Simulation summary

When Sb₃AlPAs₃ in Pm is calculated with DFT-PBEsol, the ⟨d⟩ from the Sb site to its 4 NNs is 2.772 Å.